Calculated properties

(001)-oriented zirconium digermanide surface (Cmcm)
functional: PBEsol
work function: 4.18 eV

(130)-oriented Zr2Ni6Cu surface (C2/m), NM calculation
functional: r²SCAN
work function: 4.25 eV

(001)-oriented BaLa2O2 surface (I4/mmm)
functional: r²SCAN
work function: 2.26 eV

(110)-oriented Na3Ag4Sb4 surface (Immm)
functional: r2SCAN+rVV10
work function: 3.61 eV

(112)-oriented BiIn3Te2 surface (I4/mmm)
functional: r2SCAN+rVV10
work function: 4.36 eV

(112)-oriented NaIn2Ga surface (P4/mmm)
functional: r2SCAN+rVV10
work function: 3.31 eV

(101)-oriented La2NiSb surface (Pnma)
functional: r²SCAN
work function: 3.52 eV

Hf2SnN MAX phase (P63/mmc), (10-13) surface
functional: r²SCAN
work function: 3.94 eV

(10-11)-oriented AlB2-type vanadium diboride surface
functional: r²SCAN
work function: 4.68 eV
expt.: VB2 (P6/mmm): work function = 3.95 eV (thermionic constant term, thermionic emission)

(100)-oriented double perovskite La2CoIrO6 surface
functional: r²SCAN
work function: 3.44 eV

Zr2WSi2 (P4/mbm), (211) surface
functional: r²SCAN
work function: 4.14 eV

(001)-oriented La3Cu2 surface (I4/mmm)
functional: r²SCAN
work function: 2.99 eV

Pd4Cu3Al2 (I4/mmm), (118) surface
functional: r²SCAN
work function: 4.55 eV

(21-32)-oriented LaZn5 surface (P6/mmm)
functional: r²SCAN
work function: 3.69 eV

(001)-oriented Cu2Al surface (Cmcm)
functional: r²SCAN
work function: 4.79 eV

Y4Ga2O (Cmce), (001) surface
functional: r²SCAN
work function: 2.40 eV